According to HSE06, rhombohedral B$_2$CaCeO$_6$ in R$\bar{3}$ has a calculated minimum direct energy gap of 3.65 eV and a bandgap calculated with spin–orbit coupling (SOC) of 3.56 eV.
According to r2SCAN, orthorhombic B$_2$NbNi in Pnma has an average Nb Bader charge of 1.53 e, an average Ni Bader charge of -0.26 e and an average B Bader charge of -0.63 e.